DFT results

Task: estimate the HSE06 result for Sm3Os2O10 [P-1] (remark: 4f levels left out).
Answer: computed band gap E_g 0.14 eV

Q: What does HSE06 give for K2BaUTe4 [P2/m]?
A: The computed band gap E_g is 1.63 eV.

Task: estimate the r2SCAN result for MgGa4Al [P-6m2, #187].
Answer: mean atoms-in-molecules (AIM) basin volume for Mg 6.9 Å³, mean atoms-in-molecules (AIM) basin volume for Ga 21.8 Å³ and mean atoms-in-molecules (AIM) basin volume for Al 15.5 Å³

Task: estimate the r2SCAN result for K2La2O(BO3)2 [P21/c, #14].
Answer: second-order elastic constant C44 35.8 GPa, second-order elastic constant C55 35.7 GPa, second-order elastic constant C66 38.6 GPa, second-order elastic constant C15 -2.8 GPa, second-order elastic constant C25 4.3 GPa and second-order elastic constant C35 0.9 GPa

Task: estimate the r2SCAN result for BaPd4P2 [Cmmm, #65].
Answer: reflectivity for light of wavelength 450 nm 46 %, reflectivity for light of wavelength 550 nm 44 %, reflectivity for light of wavelength 633 nm 45 % and reflectivity for light of wavelength 650 nm 46 %

Task: estimate the r2SCAN+rVV10 result for Ag2CuIBr2 [Cmc21].
Answer: electron density-of-states effective mass 0.20 m0, effective density of states for electrons at T = 300 K 2.3e+18 cm^-3, energy separation between the two lowest conduction bands 1.90 eV, hole mass 2.0 m0, density-of-states mass m_d* for holes 3.2 m0 and hole effective density of states (Nv) at 300 K 1.4e+20 cm^-3

Q: What does r2SCAN give for VCo6Zn5 [Cmmm, #65]?
A: The volume per atom is 11.7 A^3/atom.

Q: What does r2SCAN give for LaMgPt2 [R-3m, #166]?
A: The DOS(E_F) is 0.31 per eV per atom.

Q: What does r2SCAN give for Sc3Cu2Al7 [R-3m, #166]?
A: The computed band gap E_g is 0.00 eV.

Q: What does r2SCAN+rVV10 give for La5CuBi3 [P63/mcm]?
A: The volume dependence of the magnetic moment, ∂ln m/∂ln V is 2.76 and the bulk modulus B is 54.0 GPa.

Q: What does r2SCAN+rVV10 give for Sr4Ni3Bi8 [P-4m2]?
A: The average QTAIM charge of Sr is 1.37 e, the average QTAIM charge of Ni is -0.33 e and the average QTAIM charge of Bi is -0.56 e.

Task: estimate the r2SCAN+rVV10 result for HgIn2PaI6 [R3].
Answer: first-neighbor distance r(Pa–I) 3.02 Å, first-neighbor distance r(Hg–In) 3.34 Å and first-neighbor distance r(In–I) 3.36 Å